| crystal | symmetry | system | theory | remark | result |
|---|---|---|---|---|---|
| MgScIr2Ga2 | P-3m1 | - | PBEsol | - | density of states within about 0.2 eV of the Fermi level 0.277 states/eV per atom; shear modulus (Hill average) 63.40 GPa; Young's modulus (Hill average) 163.6 GPa; elastic constant C11 284.1 GPa; elastic constant C12 126.2 GPa; elastic constant C13 79.74 GPa |
| InPtMg2Sr | I4mm | - | r2SCAN | - | density of states within about 0.2 eV of the Fermi level 0.502 states/eV per atom |
| ZnMo2Ti3(101) surface | P4/mmm | film 6.0 angstroms in thickness | PBEsol | doubtful: the average over energy may be far from the value at the Fermi level itself, and can even change the other way | density of states within about 0.2 eV of the Fermi level 1.133 states/eV per atom |
| InRh5Ta4(110) surface | P4/mmm | film 4.1 angstroms in thickness | HSE06 | - | density of states within about 0.2 eV of the Fermi level 0.591 states/eV per atom |
| ordered Hf0.5Zr0.5N(001) surface | Pmmn | film 16.3 angstroms in thickness | HSE06 | - | density of states within about 0.2 eV of the Fermi level 0.253 states/eV per atom |
| CrPd4Au4 | I4/mmm | - | HSE06 | not the ground state | density of states within about 0.2 eV of the Fermi level 0.371 states/eV per atom; spin polarisation near the Fermi level 35.68 %; largest spin moment on one atom 3.868 μB |
| Al5Ni2Co3 | P4/mmm | - | HSE06 | - | density of states within about 0.2 eV of the Fermi level 0.175 states/eV per atom |
| Pt5Co | - | (110) film, approx. thickness: 8 Å, orientation: {100} (parent cubic basis), substitution: Ni for outermost Co | LDA | - | density of states within about 0.2 eV of the Fermi level 1.559 states/eV per atom; spin polarisation near the Fermi level -9.81 %; largest spin moment on one atom 1.887 μB |
| CuNiIrBa | R3m | - | PBEsol+SOC | - | density of states within about 0.2 eV of the Fermi level 0.719 states/eV per atom |
| InPd2Y2 | - | (100) film, thickness ≈ 8 Å, Ge substituted for the outermost Pd | PBEsol | - | density of states within about 0.2 eV of the Fermi level 0.601 states/eV per atom |
| SrRu2SiP | I4mm | - | BEEF-vdW | - | density of states within about 0.2 eV of the Fermi level 0.446 states/eV per atom |
| CoHfGe(001) surface | Pnma | film 3.6 angstroms in thickness | HSE06 | - | density of states within about 0.2 eV of the Fermi level 0.439 states/eV per atom |